cubic diamond (C), N_C-O_C complex, charge-state-specific ground-state geometry | DD-r²SCAN | acceptor ionization energy (0/1-) 4.55 eV | ∂(ε(0/-1) − E_VBM)/∂P 4 meV/GPa | pressure coefficient of the (0/-1) transition level relative to the conduction band, as depth below the CBM 1 meV/GPa
monoclinic HfO₂, Sn_Hf-Nᵢ complex, q = +1, point group C1 | PBEsol at r²SCAN's lattice | shortest N–O bond length at the defect 1.441 Å
diamond cubic Si, Se_Si-Oᵢ complex, in the q = +2 charge state | r2SCAN (remark: such values missed their lab check; one k-point can split like atoms by about 0.3 eV; the frozen core may make Si's shifts 10 to 20% too large) | initial-state chemical shift of the silicon 2p binding energy for one atom 1.5 Å from the centre of the defect, referenced to the perfect lattice 1.81 eV | initial-state contribution to the Si 2p XPS binding-energy shift from the pristine crystal, averaged over 2 atoms 2.9 Å from the defect centre 1.54 eV | initial-state chemical shift of the silicon 2p binding energy for one atom 3.0 Å from the centre of the defect, referenced to the perfect lattice 0.87 eV | initial-state contribution to the Si 2p XPS binding-energy shift from the pristine crystal, averaged over 2 atoms 3.3 Å from the defect centre 0.53 eV | average initial-state Si 2p core-level shift (CLS, binding-energy scale) from pristine bulk for 2 atoms in the shell 3.6 Å from the defect center, lower in value of the shell's 2 environments 0.68 eV | initial-state ΔE_B(Si 2p) w.r.t. perfect crystal (one atom at r = 3.6 Å from defect center, higher-valued of 2 site types at this r) 1.41 eV
low-density non-crystalline InGaZnO₄ (mass density 4.75 g/cm³), O atom (neighbours Ga at 1.85 Å (which has 4 O), Ga at 1.86 Å (4 O), Zn at 1.90 Å (3 O); 2.54 Å from the defect) at interstitial H (charge 0; as H on metal; nearest metals Zn at 1.7 Å, In at 2.6 Å, In at 2.8 Å, In at 3.0 Å and Ga at 3.2 Å) | r2SCAN (remark: a learned potential made the glass; the structure isn't a minimum in HSE06; this form is never the stable one in HSE06) | s-orbital spin population in the atom's PAW sphere 0.003 electrons | p-electron spin moment of the atom within its PAW sphere 0.087 electrons
amorphous Si₃N₄ surface with 4.3 NH₂ nm⁻² and 4.3 NH nm⁻², tricarbonyl(trimethylenemethane)ruthenium adsorbed on a full inhibitor layer of acetylacetone (enol) (bound by Hacac + NH2* → C5H7O2* + NH3; 3.4 per nm²), 1.16 nm² periodic slab, gas held at 10 Pa | transition-state theory on optB88-vdW//r²SCAN+rVV10 (remark: not checked against measurements; one patch of a glass that a learned potential made; the slab has a lower form; with estimated vibrations) | log10 of the equilibrium fractional coverage by the intact molecule at 250 °C, ignoring reactions -8.3
3C-SiC (F-43m) with In on 0.926% of the Si sites (4.5×10²⁰ cm⁻³), periodic array of neutral dopants, at the undoped r2SCAN lattice, no spin-orbit coupling | r2SCAN (remark: not checked against measurements; its carriers are neither clearly free nor bound; the valence band edge is ill-defined) | theoretical average energy above E_v of the dopant-induced gap band in the minority-spin channel 0.06 eV | theoretical low-energy edge of the spin-minority impurity band (IB) in the forbidden gap, measured from the VB top 0.02 eV | theoretical E_top − E_VBM of the minority-spin in-gap impurity band 0.12 eV | degree of filling of the minority-spin dopant band in the forbidden gap 71 % | degree of localisation on In of the minority-spin impurity band in the gap 9 % | in-gap IB weight on the NN atoms of In (minority spin, ↓) 23 %
amorphous indium gallium oxide with an atomic In:Ga ratio of 2:1, O atom (bonded to 3 In; 2.98 Å from the defect) at an O vacancy holding one H (charge -1; as H on metal; the missing O was bonded to 2 In and 1 Ga; nearest metals In at 1.8 Å, In at 2.2 Å, Ga at 2.9 Å, Ga at 3.2 Å and Ga at 3.2 Å) | r2SCAN (remark: not checked against measurements; a learned potential made the glass; it may ionize in a larger cell; metals trap two of the electrons, and in HSE06 such forms are almost never as stable as charge +1; without the cell's charged background, about 0.2 eV higher per unit of positive charge; with the core hole its sign may differ) | initial-state O 1s core-level shift (CLS) from the mean O binding energy in the defect-free film -0.46 eV | initial-state chemical shift of the O 1s XPS binding energy from the same atom's defect-free value 0.14 eV
gaseous Mo(iPrCp)H2, name: dihydrido(isopropylcyclopentadienyl)molybdenum | PBE0-D3(BJ)//ωB97X-D3(BJ) (remark: not checked against measurements; a ground state's spin is unsure) | electron affinity E(optimized neutral) − E(optimized anion) 1.05 eV | vertical detachment energy (VDE) of the anion 1.23 eV
elementary step CHCHCCH₂O* + * → CCHCCH₂O* + H* on Ru(10-11) | harmonic transition-state theory on RPBE//rev-vdW-DF2 | log₁₀ of the forward rate constant k_f (s⁻¹) at 200 °C 6.2 | log₁₀ of the forward rate constant k_f (s⁻¹) at 300 °C 7.5 | log₁₀ of the forward rate constant k_f (s⁻¹) at 400 °C 8.3 | log10 of the reverse rate constant in s⁻¹ at 300 °C, per site at unit coverages 5.8
the gas-phase dissociation GaCpCl2 → GaCl2 + Cp | r²SCAN-D4//ωB97X-D3(BJ) (remark: not checked against measurements) | BDE at 0 K 2.50 eV
reaction TaCp(CO)* → Ta(Cp)* + CO* on N-terminated ε-TaN(10-11) | rev-vdW-DF2 (remark: this method missed its lab check; an earlier saddle may be higher) | E_a from the adsorbed reactant 1.40 eV
charge-compensated Al-doped tetragonal ZrO₂ (P42/nmc) with Al on 6.25% of cation sites and vacancies on 1.56% of O sites, film constrained in plane to the (001) net of the polar phase, biaxially strained by -2%, own lowest-energy orientation, alloy modeled by one Zr₃₀Al₂O₆₃ SQS | PBEsol (remark: not checked against measurements) | mean electronic dielectric constant 5.45
a free-standing (111) film of 8 cation layers cut from monoclinic (P21/c) ZrO2, with 4 H2O taken up on each face per 49 Å² cell | LDA on r²SCAN+rVV10 geometries (remark: not checked against measurements; sensitive to the arrangement of H) | abs(E_vac(top face) − E_vac(bottom face)) 0.00 eV
hexagonal La₂O₃, V_O-Hᵢ complex, charge-state-specific ground-state geometry | r2SCAN (remark: the spin is unsure; the supercell may bias an open shell's anisotropy; not checked against measurements) | lowest principal value of the defect elastic dipole, q = -2, Fermi energy at the valence-band maximum (expansion positive) 1.3 eV | elastic dipole tensor, middle principal component, q = -2, E_F at VBM, positive if the defect expands the lattice 8.2 eV | largest eigenvalue of the defect force-dipole tensor at charge -2, with the Fermi level at the valence band edge (positive when the defect expands the lattice) 8.2 eV
the reaction SiH3CH3* → SiH2CH3* + H* on Ru/Si-terminated CsCl-type RuSi(110) | harmonic transition-state theory on RPBE//rev-vdW-DF2 (remark: it probably has a faster way to split) | log₁₀ of the forward rate constant k_f (s⁻¹) at 200 °C 9.5 | log₁₀ of the forward rate constant k_f (s⁻¹) at 300 °C 10.2 | log₁₀ of the forward rate constant k_f (s⁻¹) at 400 °C 10.7 | log10 of the reverse rate constant in s⁻¹ at 300 °C, per site at unit coverages 10.1 | log10 of the reaction probability per gas-surface collision at 300 °C 0.0
amorphous In-Ga-Zn-O (In:Ga:Zn = 3:1:2), Ga atom (with a share of the trapped electrons; neighbours O at 1.86, 1.88 and 1.97 Å; nearest metal In at 2.61 Å; 4.73 Å from the defect) at interstitial H (charge -1; as a hydroxyl; nearest metals In at 2.3 Å, In at 2.4 Å, In at 2.4 Å, In at 2.8 Å and In at 2.9 Å) | r2SCAN (remark: a learned potential made the glass; it may ionize in a larger cell; metals trap two of the electrons, and in HSE06 such forms are almost never as stable as charge +1) | sphere-projected s population difference for the same atom (defective minus defect-free) 0.09
cod adsorbed on Pt(111), cod: 1,5-cyclooctadiene | optB88-vdW//rev-vdW-DF2 (remark: the same calculation in rev-vdW-DF2 missed its lab check on binding energies) | ΔG of adsorption at 200 °C and a pressure of 10 Pa, harmonic adsorbate model -0.66 eV | ΔG of adsorption at 300 °C and a pressure of 10 Pa, harmonic adsorbate model -0.35 eV | ΔG of adsorption at 400 °C and a pressure of 10 Pa, harmonic adsorbate model -0.04 eV
(101) surface of α-cristobalite SiO₂ with a single-silanol density of 4.9 nm⁻², N atom (in a molecule with no bond to the surface; bonded to 2 C and Si) of intact adsorbed SiMe2(NMe2)2, adsorption density 0.61 nm⁻² | r²SCAN on r²SCAN+rVV10 geometries | initial-state Bader charge of N (no core hole) -1.58 e | Bader charge of N with the core hole (hole charge included) -1.34 e | extra electrons in the adsorbate's Bader volumes with the core hole relative to the ground state (overestimate of charge transfer) 0.05
amorphous indium zinc oxide with an atomic In:Zn ratio of 1:2, O atom (of a hydroxyl; neighbours In at 2.09 Å (which has 5 O), In at 2.17 Å (6 O); H at 0.980 Å; 0.98 Å from the defect) at interstitial H (charge +1; as a hydroxyl; nearest metals Zn at 2.3 Å, In at 2.6 Å, In at 2.8 Å, In at 2.9 Å and Zn at 3.2 Å) | HSE06 on r²SCAN geometries (remark: such values missed their lab check; a learned potential made the glass; the sign means little, as η is near 1) | C_Q (e²qQ/h) of ¹⁷O 6.50 MHz | η (EFG) 0.73
zinc blende Ge₀.₅Si₀.₅, C_Ge, ordered structure, neutral defects at 1 × 10²⁰ cm⁻³, 300 K, RTA | PBEsol (partly with r²SCAN force constants) + T-matrix and Boltzmann transport (remark: the same calculation in r2SCAN missed its lab check; the real, disordered material conducts heat much less well) | frequency at which the cumulative κ_L reaches 50% of its total 1.6 THz | MFP below which phonons contribute 50% of the lattice thermal conductivity 970 nm
amorphous indium gallium oxide with an atomic In:Ga ratio of 1:5, O atom (bonded to 2 In and 1 Ga; 2.84 Å from the defect) at an O vacancy holding one H (charge +1; as H on metal; the missing O was bonded to 1 In and 3 Ga; nearest metals Ga at 2.0 Å, In at 2.3 Å, Ga at 2.4 Å, Ga at 2.9 Å and In at 3.6 Å) | LAK on r²SCAN geometries (remark: such values missed their lab check; a learned potential made the glass) | C_Q (e²qQ/h) of ¹⁷O 4.42 MHz
MoOI4 adsorbed on Si-terminated Mo5Si3(110) | detailed balance with unit sticking on rev-vdW-DF2 (remark: this method missed its lab check on binding energies; some starts fell apart, so it may be short-lived) | log₁₀ of the desorption rate coefficient in s⁻¹ at 200 °C -28.8 | log₁₀ of the desorption rate coefficient in s⁻¹ at 300 °C -20.5 | log₁₀ of the desorption rate coefficient in s⁻¹ at 400 °C -14.7
reaction NiF(OH)(g) → NiF(g) + OH(g) | r²SCAN-D4//ωB97X-D3(BJ) (remark: not checked against measurements; an electronic state is unsure) | BDE at 0 K 4.35 eV
the reaction SiCl3N(CH3)2* → SiCl2N(CH3)2* + Cl* on Si-terminated MnP-type RhSi(011) (axes b < a < c) | harmonic transition-state theory on optB88-vdW//rev-vdW-DF2 (remark: the same calculation in rev-vdW-DF2 missed its lab check on barriers) | log₁₀ of the forward rate constant k_f (s⁻¹) at 200 °C 7.2 | log₁₀ of the forward rate constant k_f (s⁻¹) at 300 °C 8.1 | log₁₀ of the forward rate constant k_f (s⁻¹) at 400 °C 8.7 | log10 of the reverse rate constant in s⁻¹ at 300 °C, per site at unit coverages -5.5 | log10 of the reaction probability per gas-surface collision at 300 °C -1.3
reaction Ru(CO)₂(PH₃)(g) → Ru(CO)(PH₃)(g) + CO(g) | PBE0-D3(BJ)//ωB97X-D3(BJ) (remark: not checked against measurements; a ground state's spin is unsure) | BDE at 0 K 1.95 eV
(CH)_Se defect in isolated 1L 1T-PtSe₂ | rev-vdW-DF2 (remark: such values missed their lab check) | ε(1+/0) − E_v -0.16 eV | donor ionization energy (1+/0) 1.46 eV | (+1/0) transition level referenced to vacuum -6.02 eV | acceptor ionization energy (0/1-) 0.62 eV | E_c − ε(0/1-) 0.68 eV | (0/-1) transition level referenced to vacuum -5.24 eV
an O vacancy near the interface of HfO2/SiO2 on Si(001), 0.3 Å into the Si from interface 1, the upper (001) face of Si against SiO2, total charge 0, reaction: Si-Si + NH3 → Si-NH2 + H-Si | HISS (remark: one path at one site in one model; not checked against measurements) | forward activation energy 4.09 eV | reverse activation energy 1.53 eV | reaction energy 2.56 eV
AlSb [F-43m], N_Sb | G₀W₀@r²SCAN + r²SCAN+rVV10 relaxation energies (remark: spin-orbit coupling matters here, and is left out; not converged with the cell's size; not checked against measurements) | acceptor ionization energy (0/1-) 1.47 eV
reaction CoCl* + H* → Co* + HCl* on Co/Si-terminated CoSi(100) | optB88-vdW//rev-vdW-DF2 (remark: this method puts whole depositions too far uphill) | reaction energy E_rxn, non-interacting separate adsorbates 1.72 eV
C2 adsorbate on Ir(211) | rev-vdW-DF2 | minimum adsorbate–surface C–Ir distance 2.00 Å | C–C bond length in the adsorbate 1.41 Å
C replacing O, with added F, close to the interface of the a-SiO₂/a-InGaZnO₄ heterostructure, model no. 2, in the amorphous InGaZnO₄, 2.0 Å away from interface 1 | TASK (remark: one site in one model; shallow levels aren't counted; includes a wider rearrangement of the stack) | lowest-formation-energy charge state with the Fermi level at the valence band edge of amorphous InGaZnO₄ 3 e | stable defect charge for the Fermi level at the bottom of the conduction band of amorphous InGaZnO₄ 1 e
gas-phase dissociative electron attachment e⁻ + Me2CO → CH3CO + CH3⁻, parent molecule: acetone | PBE0-D3(BJ)//ωB97X-D3(BJ) (remark: not checked against measurements) | thermochemical threshold E_th(0 K) 3.60 eV